DFT results

[TASK] SnLiS2 (space group R-3m): density of states within about 0.2 eV of the Fermi energy = 0.358 states/eV per atom, mean Fermi speed = 4.580 10⁵ m/s
[GGA-PBEsol] SrAg2Te2 (space group P-3m1), (10-11) surface, 3.5 Å film: surface energy γ = 0.31 J/m^2